1. α′-Ag3In [Pm-3m]: RPBE (remark: not checked against measurements) spin-summed Fermi surface area 32.2 Å⁻², average carrier speed at the Fermi level 12.7 ×10⁵ m/s, electronic density of states at the Fermi energy, N(EF) 0.326 states/(eV atom)
2. Heusler Cu2HfAl: GGA-PBEsol (remark: not checked against measurements) spin-summed Fermi surface area 26.3 Å⁻², average carrier speed at the Fermi level 7.71 ×10⁵ m/s, electronic density of states at the Fermi energy, N(EF) 0.305 states/(eV atom)
3. tungsten aluminum boride MAB phase: HSE (remark: not checked against measurements) spin-summed Fermi surface area 12.6 Å⁻², average carrier speed at the Fermi level 6.37 ×10⁵ m/s, electronic density of states at the Fermi energy, N(EF) 0.157 states/(eV atom)
4. Ru2Al3 [I4/mmm]: RPBE (remark: not checked against measurements) spin-summed Fermi surface area 17.6 Å⁻², average carrier speed at the Fermi level 6.10 ×10⁵ m/s, electronic density of states at the Fermi energy, N(EF) 0.263 states/(eV atom)